First-principles data

r²SCAN+rVV10 run on amorphous HfO2 surface bearing 6.7 OH groups per nm², reaction C5H7O2* + H2O → Hacac + OH* at a full inhibitor layer of acetylacetone (enol) (bound by Hacac + OH* → C5H7O2* + H2O; 3.3 per nm²), 1.19 nm² supercell (remark: one patch of a glass that a learned potential made) finished: O–Hf bond length of the newly formed bond in the product = 2.02 Å